{"compound": "zero-bias (short-circuit) capacitor with Rh(110) contacts on both faces of a P42/nmc ZrO2(100) layer", "system": "8 cation planes thick, clamped to the polar phase's lattice, pseudocubic indices, fourfold axis in the plane along the polar phase's long axis, fcc Rh strained to fit the film, abrupt single-domain model, at the narrower of its two interfaces", "method": "r2SCAN+rVV10", "remark": "not checked against measurements; the film reconstructed here", "O(film)–Rh(electrode) contacts per unit interface area [per nm²]": 7.5, "shortest distance from a film oxygen atom to an electrode rhodium atom [Å]": 2.00, "mean interfacial bond length between film O and electrode Rh [Å]": 2.03, "Zr(film)–Rh(electrode) contacts per unit interface area [per nm²]": 15.0, "shortest distance from a film zirconium atom to an electrode rhodium atom [Å]": 2.86, "mean interfacial bond length between film Zr and electrode Rh [Å]": 3.18}